First-principles data

ωB97M-V/SMD//B3LYP-D4 run on H3O⁺-assisted hydrolysis of Si(OH)3–OSiH3 (a cluster mimicking SiO2) at the Si–O bond in water, associative attack at 1 molar etchant, with 3 more water molecules included explicitly (remark: this method missed its lab check; probably too high, as the hydronium must stay beside the bond) finished: activation free energy at 25 °C (largest rise from the reactants or any earlier minimum) = 85.4 kJ/mol, log10 of the per-bond transition state theory rate in s⁻¹ at 25 °C in 1 M etchant = -2.2, log_10 of the per-bond second-order Eyring rate constant (M⁻¹ s⁻¹) at 25 °C in the dilute limit = -2.2
r2SCAN-D4/SMD//B3LYP-D4 run on wet-etch step in which HF in water breaks the Si-O bond of the SiO2 cluster model Si(OSiH3)(OH)F-OSiH3, associative attack at 1 molar etchant, with 3 more water molecules included explicitly (remark: this method missed its lab check; the change with temperature is unreliable) finished: log10 of the per-bond transition state theory rate in s⁻¹ at 80 °C in 1 M etchant = 5.3
ωB97M-V//ωB97X-D3(BJ) run on the gas-phase dissociation Ni(acac)2⁻ → Ni(acac) + acac⁻, acac: acetylacetonato (remark: not checked against measurements; the double hybrid and the other functionals disagree) finished: dissociation energy at 0 K = 1.97 eV
r2SCAN on HSE06 geometries run on beta-Si3N4 in P63/m, Ti on Si's site, charge -1, spin 1/2, about Cs symmetry, nucleus: N with 2 Si at 1.67 to 1.68 Å and 1 Ti at 1.93 Å, 1.93 Å from the atom with the most spin, mean of 2 alike finished: CQ(¹⁴N) = 1.19 MHz, net unpaired spin inside the atomic Voronoi polyhedron = 0.017 electrons
rev-vdW-DF2 run on SiH3OH* → SiH2OH* + H* on W(110) (remark: it probably has a faster way to split) finished: r(Si···H) of the scissile bond in the transition structure = 1.95 angstrom, magnitude of the imaginary vibrational wavenumber at the saddle point, slab kept rigid = 383 cm⁻¹, transition-state net Bader charge of the adsorbate = -0.69 e, zero-point energy correction to the forward activation energy = -0.04 eV
harmonic transition-state theory on r2SCAN+rVV10//rev-vdW-DF2 run on the reaction Ta(NH)F* → TaF* + NH* on N-terminated ε-TaN(10-11) (remark: the same calculation in rev-vdW-DF2 missed its lab check on barriers; the saddle has no imaginary mode on a rigid slab) finished: 200 °C forward rate constant, log10(k/s⁻¹) = 4.1, 300 °C forward rate constant, log10(k/s⁻¹) = 5.6, 400 °C forward rate constant, log10(k/s⁻¹) = 6.6, log10 of the reverse rate constant in s⁻¹ at 300 °C, per site at unit coverages = 7.7
B2GP-PLYP-D3(BJ)//ωB97X-D3(BJ) run on gas-phase dissociative ionization e⁻ + Ni(C2Me2)(CO)2 → Ni(C2Me2)(CO)⁺ + CO + 2 e⁻, C2Me2: 2-butyne (remark: not checked against measurements; the double hybrid and the other functionals disagree; an electronic state is unsure) finished: thermochemical threshold at 0 K = 9.84 eV
rev-vdW-DF2 run on cyclo[CH(SiH2)CHCHCHCH] adsorbed on Si/Ti-terminated C54-TiSi2(131) (axes a < b < c) (remark: this method missed its lab check; an adsorbate has partly split; some starts fell apart, so it may be short-lived) finished: ΔE_form with SiH4, CH4 and H2 gases as the energy reference = 3.77 eV